Computed values

| Compound | Symmetry | System | Theory | Remark | Result |
|---|---|---|---|---|---|
| Ba2FeVO6 | Pmm2 | -2.4% uniaxial strain along [100], other dimensions held | DFT-PBEsol | - | calculated band-gap energy 0.00 eV |
| Pb<sub>3</sub>HfNb<sub>2</sub>O<sub>9</sub> | Cmmm, no. 65 | biaxially strained by +1% in the (001) plane | DFT (LDA) | - | density of states N(E) averaged over approximately E<sub>F</sub> ± 0.4 eV 0.307 states/eV per atom; strain-induced change in total energy 3.236 meV/atom; average in-plane normal stress (+ tensile, − compressive) 4.013 GPa |
| Sc<sub>2</sub>AlGaO<sub>6</sub> | Cm, no. 8 | biaxially strained by -2.4% in the (010) plane | DFT-PBE | doubtful | m<sub>h</sub>* (harmonic average over directions) 1.612 m0 |
| Sr<sub>3</sub>V<sub>2</sub>O<sub>5</sub>F<sub>2</sub> | I4/mmm, no. 139 | - | PBE+U | - | magnetic moment 0.00 Bohr magnetons per atom |